Computed values

Calculations on rhombohedral Hf2Ti2CN3 (R3m, No. 160) with r2SCAN yield a lattice parameter a of 3.130 Å and a c-axis length of 30.42 Å. Calculations on the (100) surface of Rh3Cu (I4/mmm) (9.3 Å film) with PBEsol yield a γ_surf of 2.6 J m-2.